Computed values

1. reaction AsO2I(g) → AsOI(g) + O(g): ωB97M-V//ωB97X-D3(BJ) (remark: not checked against measurements) bond dissociation energy D_0 2.86 eV
2. diamond cubic silicon, (F_i–O_i) defect complex, ground-state structure at each charge state q: r2SCAN trace of the relaxation volume tensor for q = -1, EF at the VBM 14.4 Å^3, relaxation volume for q = -1, EF at the CBM 17.2 Å^3, strain derivative of the defect formation energy, dE_f/dε, for biaxial tension in the (001) plane, q = -1, EF at the VBM -110 meV/%, strain derivative of the defect formation energy for uniaxial stress along [110] (tensile strain positive), charge state -1, EF at the VBM, minimum over defect orientations -110 meV/%, upper limit over orientations of the formation energy vs. tensile strain slope, uniaxial stress along [110], charge -1, Fermi energy at the valence band edge 7 meV/%
3. an O vacancy with added 2 H near the interface of amorphous Al2O3 on amorphous InGaZnO4, 2.0 Å into the amorphous Al2O3 from interface 2: HSE06 (remark: one site in one model; a lower structure may be missing; the passivant doesn't stay bonded at the defect; includes a wider rearrangement of the stack; an unsure charge correction; its depth differs with its charge; not checked against measurements) dissociation energy into 2 separate interstitial H atoms 5.2 Å into amorphous Al2O3 (positive if bound), Fermi level at the valence band maximum of amorphous InGaZnO4 -0.51 eV, interstitial-H binding energy (positive if bound) relative to 2 separate H_i 5.2 Å into amorphous Al2O3, Fermi energy at the a-InGaZnO4 gap center -0.51 eV, binding energy (positive if bound) relative to 2 separate atoms of interstitial H 5.2 Å into the amorphous Al2O3, Fermi level at the CBM of amorphous InGaZnO4 -0.51 eV
4. Al3Ta growth by thermal ALD on the aluminum-terminated (110) surface of Al3Ta with Ta((CH3)3CN)(N(CH3)2)3 as the first precursor and AlH(CH3)2 as the second, doses: 10 Pa for 2 s then 100 Pa for 10 s, with 5 s purges: a mean-field microkinetic model on rev-vdW-DF2 (worse than guessing on published processes) (remark: this model missed its lab check; growth from the precursor alone may be false; the model has no sink for the precursor's carbon, so any that stays limits growth; some by-products' volatility is assumed; the cycles deposit an excess of the co-reactant's metal, with solid AlN favoured; the co-reactant alone keeps depositing its own metal) net Al GPC at 200 °C 1.3 atoms/nm², net Ta GPC at 200 °C 0.00 atoms/nm²
5. Pca21-phase ZrO2 doped with 6.25% Al and 6.25% Gd (cation-site basis) and containing 3.12% compensating O vacancies (O-site basis), fully relaxed (zero stress), one Zr28Al2Gd2O62 SQS realization, single ferroelectric domain, Voigt axes 1 ∥ long lattice vector and 3 ∥ P counted from fluorite: HSE06 (remark: not checked against measurements; a more distorted form of the stress-free polar phase is lower) piezoelectric coefficient e33 -1.87 C/m², piezoelectric coefficient e31 -2.10 C/m², piezoelectric coefficient e32 -1.71 C/m², piezoelectric coefficient e15 -0.29 C/m², piezoelectric coefficient e24 0.76 C/m²
6. aqueous cleavage of the Si-Si bond of SiH(OSiH3)(SiH3)-SiH3 (a cluster model of silicon's native oxide) by water, in neat water with 3 additional explicit waters, associative route: LC-ωPBE-D3(BJ)/SMD//B3LYP-D4 (remark: this method missed its lab check; the change with temperature is unreliable) log₁₀(k_TST/s⁻¹) per bond (pure H₂O, 80 °C) -6.2, log₁₀(k_TST/s⁻¹) per bond (pure H₂O, 160 °C) -4.2
7. monoclinic hafnium oxide, (Si_Hf–O_i) defect complex, charge -1, spin 1/2, about C1 symmetry, nucleus: Hf with 7 O at 2.04 to 2.27 Å, 2.14 Å from the atom with the most spin: r²SCAN on HSE06 geometries (remark: this charge is never the stable one; the isotropic part lacks core polarization) isotropic hyperfine coupling constant of ¹⁷⁷Hf -8.25 MHz, axial hyperfine constant b of hafnium-177 with A∥ = a + 2b -0.53 MHz
8. one Ni atom on free-standing pristine monolayer 1H-WSe2: r²SCAN+rVV10 (remark: this method missed its lab check) binding energy at the most stable site, relative to the free atom (positive = bound) 2.60 eV, transition-state energy relative to the isolated atom, for passage through the sheet -1.16 eV, most favourable site energy per Ni atom relative to bulk Ni 2.25 eV, saddle-point energy for Ni permeation through the sheet, relative to bulk Ni 3.68 eV
9. amorphous InGaZnO4 (cooled at 3 K/ps), O atom (bonded to 1 Ga and 2 Zn; 3.83 Å from the defect) at interstitial H (charge -1; as a hydroxyl; nearest metals Zn at 2.5 Å, Ga at 2.7 Å, Ga at 2.8 Å, Zn at 2.8 Å and In at 2.9 Å): LAK on r²SCAN geometries (remark: such values missed their lab check; a learned potential made the glass; metals trap two of the electrons, and in HSE06 such forms are almost never as stable as charge +1) nuclear quadrupole coupling constant C_Q of ¹⁷O 4.78 MHz
10. antipolar Pbca phase of HfO2 with 3.12% cation-site Sc and 1.56% anion-site F substitution, cell and ions relaxed to zero stress, single Hf31ScO63F SQS cell: r²SCAN+rVV10 mean Bader charge on Sc atoms 2.14 e, mean Bader charge on Hf atoms 2.73 e, mean Bader charge on O atoms -1.36 e, mean Bader charge on F atoms -0.82 e
11. the fourth intermediate in the aqueous cleavage of the Si-O bond of SiF3-OPO(OH)2 (a cluster model of phosphosilicate glass) by HF2⁻, 3 further explicit waters, etchant at 1 mol/L, associative path; at this point: adduct: B3LYP-D4/C-PCM length of the Si–O bond to the leaving group 1.674 Å
12. the reaction C2H5* → CH3CH* + H* on Si-terminated tetragonal MoSi2(112): r²SCAN+rVV10//rev-vdW-DF2 (remark: not checked against measurements) reaction energy with each species adsorbed separately 0.39 eV
13. Mo(110) (clean surface), reaction SiMe3(NHSiMe3) → hmds* + H* (by N-H scission; SiMe3(NHSiMe3) = hexamethyldisilazane), lateral cell area: 1.12 nm²: optB88-vdW//r²SCAN+rVV10 (remark: r2SCAN+rVV10 missed its lab check on barriers) activation barrier from the adsorbed state 0.74 eV, transition-state energy relative to the separated reactants -0.18 eV
14. two-atom system of uncharged Ir and Au in free space, ΔE = E_pair − ΣE_atom, lowest electronic state identified: scalar-relativistic MP2 (remark: not checked against measurements; lacks spin-orbit coupling, which matters here) interaction potential at an internuclear distance of 1.2 Å 130.8 eV, interaction potential at an internuclear distance of 1.3 Å 83.08 eV, interaction potential at an internuclear distance of 1.4 Å 52.12 eV, interaction potential at an internuclear distance of 1.5 Å 32.28 eV, interaction potential at an internuclear distance of 2 Å 0.531 eV, interaction potential at an internuclear distance of 2.2 Å -1.731 eV
15. Si-O bond breaking by OH⁻(aq) in a cluster model of hydrogen silsesquioxane (SiH(OH)2-OSiH3), associative pathway, 3 additional explicit waters, etchant concentration 1 mol/L: ωB97M-V/SMD//B3LYP-D4 (remark: this method missed its lab check) Δ‡G at 25 °C (greatest increase from the reactants or any preceding local minimum) 51.5 kJ/mol, per-bond log10 TST rate (rate in s⁻¹) for 1 M etchant at T = 25 °C 3.8, base-10 logarithm of the second-order rate constant per bond in L/(mol·s) from the Eyring equation at 25 °C and infinite dilution 6.4
16. the gas-phase reaction P(OMe)3 + H2O → P(OH)(OMe)2 + MeOH: ωB97M-V//PBE0-D3(BJ) (remark: not checked against measurements; the barrier from the reactants' complex may be much higher) apparent enthalpy barrier of the single step at 298 K, relative to infinitely separated reactants 152.1 kJ/mol, ΔG‡ (298 K, 1 bar), one step, relative to separated reactants 201 kJ/mol, ΔG‡ (500 K, 1 bar), one step, relative to separated reactants 234 kJ/mol, ΔG‡ (700 K, 1 bar), one step, relative to separated reactants 266 kJ/mol